Computed values

HSE06 on r2SCAN geometries run on In-Zn-O in the amorphous phase (In:Zn at. ratio 1:5), O atom (bonded to 4 Zn at 1.94 to 2.02 Å) (the higher in coupling of 2 such), pristine, quenched model 4 (remark: such values missed their lab check; a learned potential made the glass) finished: C_Q(¹⁷O) = 1.38 MHz
HSE06 on r2SCAN geometries run on a-In–Ga–Zn–O with cation ratio In:Ga:Zn = 3:1:1, O atom (bonded to 4 In; 2.64 Å from the defect) at an O vacancy (charge 0; the missing O was bonded to 3 In and 1 Zn; nearest metals In at 2.0 Å, In at 2.1 Å, Zn at 2.5 Å, In at 2.7 Å and Zn at 2.9 Å) (remark: such values missed their lab check; a learned potential made the glass; it may ionize in a larger cell; the sign means little, as η is near 1) finished: C_Q(¹⁷O) = 3.06 MHz
LAK on r2SCAN geometries run on amorphous Ga-Zn oxide (Ga:Zn = 5:1), O atom (bonded to 2 Ga and 1 Zn; 4.00 Å from the defect) at interstitial H (charge -1; as H on metal; nearest metals Ga at 1.7 Å, Ga at 1.9 Å, Ga at 2.7 Å, Ga at 3.3 Å and Ga at 3.4 Å) (remark: such values missed their lab check; a learned potential made the glass; usually not the lowest form at this charge) finished: C_Q(¹⁷O) = 5.77 MHz
r²SCAN run on a-In–Ga–Zn–O with cation ratio In:Ga:Zn = 1:4:1, O atom (bonded to 1 In and 2 Ga at 1.84 to 2.05 Å), pristine, quenched model 8 (remark: such values missed their lab check; a learned potential made the glass) finished: C_Q(¹⁷O) = 5.01 MHz, electric-field-gradient (EFG) asymmetry η = 0.18
HSE06 on r2SCAN geometries run on amorphous Ga-Zn oxide (Ga:Zn = 1:2), O atom (bonded to 2 Ga and 1 Zn; 2.88 Å from the defect) at an O vacancy (charge 0; the missing O was bonded to 3 Ga and 1 Zn; nearest metals Ga at 1.6 Å, Ga at 1.7 Å, Ga at 2.1 Å, Zn at 2.4 Å and Ga at 3.1 Å) (remark: such values missed their lab check; a learned potential made the glass) finished: C_Q(¹⁷O) = 5.76 MHz
LAK on r2SCAN geometries run on In-Zn-O in the amorphous phase (In:Zn at. ratio 1:2), O atom (bonded to 1 In and 3 Zn; 2.90 Å from the defect) at an O vacancy (charge 0; the missing O was bonded to 4 Zn; nearest metals Zn at 1.6 Å, Zn at 1.7 Å, Zn at 1.8 Å, Zn at 2.4 Å and Zn at 3.4 Å) (remark: such values missed their lab check; a learned potential made the glass) finished: C_Q(¹⁷O) = 1.89 MHz
HSE06 on r2SCAN geometries run on a-In–Ga–Zn–O with cation ratio In:Ga:Zn = 2:1:1, O atom (bonded to 1 In and 2 Ga; 3.16 Å from the defect) at an O vacancy holding one H (charge -1; as H on metal; the missing O was bonded to 3 In and 1 Zn; nearest metals Zn at 1.7 Å, In at 1.9 Å, In at 2.0 Å, In at 2.4 Å and Ga at 3.7 Å) (remark: such values missed their lab check; a learned potential made the glass; it may ionize in a larger cell; metals trap two of the electrons, and in HSE06 such forms are almost never as stable as charge +1) finished: C_Q(¹⁷O) = 4.81 MHz
HSE06 on r2SCAN geometries run on In-Zn-O in the amorphous phase (In:Zn at. ratio 1:3), O atom (neighbours Zn at 1.89 Å (which has 3 O), Zn at 1.91 Å (4 O), Zn at 1.92 Å (4 O); 2.89 Å from the defect) at an O vacancy holding one H (charge -1; as H on metal; the missing O was bonded to 1 In and 3 Zn; nearest metals Zn at 1.5 Å, Zn at 1.9 Å, In at 2.2 Å, Zn at 2.7 Å and Zn at 2.9 Å) (remark: such values missed their lab check; a learned potential made the glass; it may ionize in a larger cell; metals trap two of the electrons, and in HSE06 such forms are almost never as stable as charge +1; the sign means little, as η is near 1) finished: C_Q(¹⁷O) = 2.67 MHz, electric-field-gradient (EFG) asymmetry η = 0.92